First-principles data

Compound, Symmetry, System, Functional, Remark, Result
β-Si3N4(10-10) with surface densities of 4.5 nm⁻² for NH2 and 4.5 nm⁻² for NH, -, "band of the rock of NH2 bonded to Si (the higher in wavenumber of 2 such; 2 modes per cell) at the reacting site after the step N-H* + HfCl4 → N-HfCl3* + HCl, computational cell 1.3 nm² in area", PBEsol, such values missed their lab check in r2SCAN+rVV10; the product may have lower forms, intensity-weighted centroid of the harmonic frequencies 911 cm^-1
rhombohedral lanthanum aluminum oxide, -, "complex formed by substitutional Hf on the Al site and a H interstitial defect (Hf_{Al}–H_{i}), charge +1, C1 symmetry, local vibrational mode: the 4th highest of 4", r2SCAN, "its lab check passed, but had no case like this; may depend on the cell's size and k-points", wave number within the harmonic approximation 837 cm^-1
α-cristobalite SiO2(101) surface with 4.9 single silanol groups per nm², -, "band of the Si-O stretch of OH bonded to Si (2 modes per cell) at the reacting site before the step O-Ru(EtCp)* + N2H4 → O-Ru(NHNH2)* + EtCpH (earlier: Ru(EtCp)(dmpd) binds at O-H and loses dmpd as Hdmpd; dmpd = 2,4-dimethylpentadienyl), computational cell 1.6 nm² in area", PBEsol, such values missed their lab check in r2SCAN+rVV10; another conformer than in r2SCAN+rVV10, intensity-weighted centroid of the harmonic frequencies 900 cm^-1
wurtzite beryllia, No. 186, "complex formed by a vacant O site and a H interstitial defect (Va_{O}–H_{i}), charge +1, C3v symmetry, local vibrational mode: the 2nd highest of 2", RPBE at r²SCAN's lattice, the H fills the vacancy; may lie within the host's longitudinal optical band, wave number within the harmonic approximation 1106 cm^-1
"Si(100)-(2×1) with coadsorbed OH and H (one pair per dimer, all OH along one edge of the dimer row)", -, "band of the Si-O stretch of O bonded to Mo and Si (mixed with the antisymmetric Mo-O stretch of O bonded to Mo and Si; the lower in wavenumber of 2 such; one mode per cell) at the reacting site after the step O-H* + O-MoO2Cl* → (O)2MoO2* + HCl (earlier: MoO2Cl2 binds at O-H and loses Cl as HCl), computational cell 1.2 nm² in area", rev-vdW-DF2, the product may have lower forms, wave number (harmonic) 729 cm^-1
a-InGaZnO4 (6.9 OH/nm²), -, "band of the umbrella of CH3 bonded to Ga (2 modes per cell) at the reacting site before the step O-GaMe2* + H2O → O-GaMe(OH)* + CH4 (earlier: GaMe3 binds at O-H and loses Me as CH4), computational cell 1.2 nm² in area", rev-vdW-DF2, "such values missed their lab check in r2SCAN+rVV10; one small patch, and a learned potential made the glass", intensity-weighted centroid of the harmonic frequencies 1184 cm^-1
C-type yttrium(III) oxide, -, "complex formed by substitutional Si on the Y site and substitutional Zr on the Y site (Si_{Y}–Zr_{Y}), charge -1, C1 symmetry, local vibrational mode: the 2nd highest of 2 found about its light atoms, mainly a stretch of O-Si", r2SCAN, "its lab check passed, but had no case like this", wave number within the harmonic approximation 707 cm^-1; harmonic frequency with the defect's ²⁸Si replaced by ³⁰Si 702 cm^-1; harmonic frequency ω with an O atom 1.72 Å away from the defect's Si labeled as ¹⁸O instead of ¹⁶O 685 cm^-1
hydrogen-terminated diamond (111) surface with one H on each surface C, -, "band of the symmetric C-H stretch of CH3 bonded to N (6 modes per cell) at the reacting site after the step C-H* + Hf(NMe2)4 → C-Hf(NMe2)3* + HNMe2, computational cell 0.9 nm² in area", rev-vdW-DF2, the product may have lower forms, intensity-weighted centroid of the harmonic frequencies 2844 cm^-1
2H-molybdenum(IV) sulfide, -, "complex formed by substitutional N on the S site and substitutional Ti on the Mo site (N_{S}–Ti_{Mo}), 2H polytype, at the measured lattice, charge -1, Cs symmetry, local vibrational mode: the highest of 5", HSE06, -, wave number within the harmonic approximation 635 cm^-1
bare Mo(110), -, "band of the wag of CH2 bonded to C and two Mo (mixed with the wag of CH2 bonded to C and three Mo; one mode per cell) at the reacting site after the step Et* → CH2=CH2* + H* (earlier: Et is adsorbed alone), 1.1 nm² cell", r²SCAN+rVV10, such values missed their lab check in r2SCAN+rVV10; the product may have lower forms, wave number (harmonic) 1038 cm^-1; harmonic frequency ω of the deuterated analog (D for H) 734 cm^-1
zinc-blende GaAs, F-43m, "C on As's site next to Ga on As's site, charge +1, Cs symmetry, local vibrational mode: the 3rd highest of 3, mainly a stretch of Ga-C", PBEsol at r²SCAN's lattice, the structure may be metastable in r2SCAN; the ground state's spin is unsure, harmonic frequency calculated in the 64-atom host supercell with one k-point 555 cm^-1
HfO2, Pca21, "N on O's site next to N on O's site, charge +3, at a 3-fold site of O and a 4-fold site of O, C1 symmetry, local vibrational mode: the only one, mainly a stretch of N-N", HSE06 at r²SCAN's lattice, "its lab check passed, but had no case like this", wave number within the harmonic approximation 2036 cm^-1
bare Cu(111), -, "band of the antisymmetric deformation of CH3 bonded to N (the lower in wavenumber of 2 such; one mode per cell) at the reacting site after the step SiMe3(NMe2) → SiMe3* + NMe2*, 0.9 nm² cell", PBEsol, such values missed their lab check in r2SCAN+rVV10; the product may have lower forms, wave number (harmonic) 1330 cm^-1
"Ru(0001), with a quarter layer of O in hcp hollows (2×2)", -, "band of the Hf-N stretch of N bonded to two C and Hf (mixed with the torsion of CH3 bonded to N; the lower in wavenumber of 2 such; one mode per cell) at the reacting site after the step Hf(NMe2)4 → Hf(NMe2)3* + NMe2*, 1.0 nm² cell", r²SCAN+rVV10, such values missed their lab check in r2SCAN+rVV10; the product may have lower forms, wave number (harmonic) 320 cm^-1; harmonic frequency ω of the deuterated analog (D for H) 289 cm^-1
pristine TiN(100), -, "band of the antisymmetric C-H stretch of CH3 bonded to Si (4 modes per cell) at the reacting site after the step SiMe3Cl → SiMe3* + Cl*, computational cell 1.2 nm² in area", PBEsol, such values missed their lab check in r2SCAN+rVV10; the product may have lower forms, intensity-weighted centroid of the harmonic frequencies 3014 cm^-1
"hydroxylated MgO(111), with 13.1 bridging OH per nm²", -, "band of the C-H stretch of CH3 bonded to N (mixed with the antisymmetric C-H stretch of CH3 bonded to N; the 2nd highest in wavenumber of 3 such; 5 modes per cell) at the reacting site after the step O-H* + Hf(NMe2)4 → O-Hf(NMe2)3* + HNMe2, 0.9 nm² cell", rev-vdW-DF2, such values missed their lab check in r2SCAN+rVV10; the product may have lower forms, intensity-weighted centroid of the harmonic frequencies 2853 cm^-1